Q: What does WC give for a (110) thin film of Br6Cs2Pt (t ≈ 8 Å, outermost Br atoms replaced with I)?
A: The theoretical bandgap is 0.9 eV.